Crystal	Space group	System	Theory	Remark	Result	observed
WPd$_{12}$In$_3$	P4/mmm	neutral palladium vacancy (site 5 of 5), calculated in a cell of 32 atoms	optB86b-vdW	-	density of states within about 0.4 eV of the Fermi level 0.528 states/eV per atom	-
perovskite BiInO$_3$	Pna2$_1$	(100) surface, slab thickness = 8.9 Å	HSE	-	mean distance to the nearest neighbour 2.101 Å; distance between the film's outermost nuclei 8.282 Å; shortest distance between two atoms 2.019 Å	-
ordered Sn$_{0.75}$Ge$_{0.25}$S$_{0.25}$Se$_{1.75}$	Cm	2D slab, thickness 1 layer	r²SCAN	-	hole mass (harmonic mean over directions) 0.358 m_e	-
TiCoNiAl5	I4mm	-	r²SCAN	-	density 4.600 g/cm³; mean distance to the nearest neighbour 2.483 Å; mean distance from Ni to its 12 nearest neighbours 2.564 Å; mean distance from Co to its 12 nearest neighbours 2.564 Å	-
TaMoS$_3$Se	Cm	-	r2SCAN+D3(BJ)	-	mean spacing of the layers 6.127 Å	-
Hf$_3$Zr$_2$N$_4$	C2/m	(110) surface, slab thickness = 9.0 Å	HSE	-	density of states within about 0.2 eV of the Fermi level 0.375 states/eV per atom	-
Ag2CuAl	P4mm	(110) surface, 8.5 Å film	vdW-DF3-opt2	-	work function 4.66 eV	-
Nb$_2$Mn$_3$Ge	R$\bar{3}$m	neutral germanium vacancy, calculated in a cell of 24 atoms	PBEsol+DMFT	-	largest lasting moment of a d shell in the paramagnet 1.857 μB; largest instantaneous moment of a d shell 2.673 μB	-
In$_8$N$_5$P$_3$	Pm	-	MS-B86bl	-	density of states within about 0.4 eV of the Fermi level 0.069 states/eV per atom	-
double perovskite LiLa$_2$RuO$_6$	-	neutral lanthanum vacancy, calculated in a cell of 40 atoms	HISS	not the ground state; doubtful	calculated widest gap near the Fermi level 1.662 eV	-
Ni$_2$AgIn$_2$	-	film, in (0001) orientation,, ≈10-Å-thick layer, indices in the ordered crystal's lattice basis	GGA-PBEsol	-	density of states within about 0.2 eV of the Fermi level 0.603 states/eV per atom	-
Sr$_2$CuFeO$_3$S	P4/nmm	-	HSE03	doubtful: a reported test of magnetic order or of stability may not show what is said of it	net moment 0.62 μB/atom	-
ScAl$_2$Si	I$\bar{4}$m2	-	optB88-vdW	doubtful: it includes the strain energy of another functional's geometry	energy of formation -0.38 eV/atom	-
Cu$_3$Ge	P6$_3$/mmc	(10$\bar{1}$0) surface, slab thickness = 13.6 Å	r2SCAN+rVV10	-	work function 4.75 eV	Cu3Ge (ε1, orthorhombic, Pmmn): work function = 4.47 eV (film, epitaxial on c-plane sapphire, average, calibrated against HOPG, KPFM)
LiMoOsAl	F$\bar{4}$3m	substitutional indium impurity at the aluminum site, sublattice concentration 1/8	r2SCAN+SOC	-	density of states within about 0.4 eV of the Fermi level 0.190 states/eV per atom	-
trirutile Ta$_2$VO$_6$	-	substitutional sulfur impurity at the oxygen site (site 2 of 2), sublattice concentration 1/24	r²SCAN	not the ground state	substitution energy 4.69 eV	-
HT-TiPtGe	Pnma	(010) surface, 5.8 Å film	MS-PBEl	-	work function 4.43 eV	-
Y$_4$CTe$_2$	C2/m	(001) surface, slab thickness = 14.6 Å	LDA	-	density of states within about 0.2 eV of the Fermi level 0.670 states/eV per atom	-
La$_3$Rh$_9$B$_2$Ge	P$\bar{3}$m1	neutral boron vacancy, calculated in a cell of 30 atoms	GGA-PBEsol	-	density of states within about 0.4 eV of the Fermi level 0.712 states/eV per atom	-
γ-CuMoO4	P-1	Cr substituting for Cu (site 2 of 3), 1 in 6	r²SCAN	doubtful: two programs disagree under PBEsol	largest spin moment on one atom 2.449 μB	-
CsYIn$_2$Br$_6$	R3	substitutional chlorine impurity at the bromine site (site 1 of 2), sublattice concentration 1/18	MACE-MPA-0 (machine-learned potential)	-	substitution energy -0.37 eV	-
K$_2$CaSnO$_4$	P2/m	neutral potassium vacancy (site 1 of 2), calculated in a cell of 32 atoms	GGA-PBEsol	doubtful: the moment doesn't fit the electron count, so bands are partly filled on this k-mesh	net spin moment of the cell 0.890 μB; largest spin moment on one atom 0.097 μB	-
W$_3$VS$_6$Se$_2$	Imm2	substitutional arsenic impurity at the sulfur site (next to 3 W), sublattice concentration 1/12	r²SCAN	-	density of states within about 0.4 eV of the Fermi level 0.442 states/eV per atom	-
orthorhombic LaYO3	Pnma	(100) surface, 9.1 Å film	GGA-PBEsol	-	surface energy 1.04 J/m2	-
Mg$_2$HgO$_3$	C2/m	-	MACE-MPA-0+D3(BJ) (machine-learned potential)	-	volume 11.2 Å³/atom	-
CrRh$_2$Te$_4$	C2/m	(001) surface, slab thickness = 11.8 Å	GGA-PBEsol	-	net moment 0.39 μB/atom	-
ordered In$_{0.75}$Ga$_{0.25}$Se$_{0.5}$S$_{0.5}$	P3m1	substitutional zinc impurity at the indium site (site 4 of 6), sublattice concentration 1/18	LDA	doubtful	net spin moment of the cell 0.000 μB; largest spin moment on one atom 0.000 μB	-
ZnAlPS	-	film, in (11$\bar{2}$0) orientation,, ≈13-Å-thick layer, indices in the ordered crystal's lattice basis	LDA	-	calculated smallest direct gap 1.921 eV	-
BaRuIrAs2	-	(100) film, about 8 Å thick	HSE	-	calculated band gap 0.00 eV	-
MnB$_4$	-	film, in (010) orientation,, thickness ≈ 11 Å, Ga substituted for the outermost B	GGA-PBEsol	doubtful	density of states within about 0.2 eV of the Fermi level 0.324 states/eV per atom	-
Ti$_2$Mo$_3$Si$_4$	P2$_1$/c	substitutional indium impurity at the silicon site (next to 4 Mo, 1 Si and 4 Ti), sublattice concentration 1/16	vdW-DF2	doubtful: it includes the strain energy of another functional's geometry	substitution energy 1.90 eV	-
ZrGe	Pnma	(110) surface, 5.1 Å film	GGA-PBEsol	-	density of states within about 0.2 eV of the Fermi level 0.706 states/eV per atom	-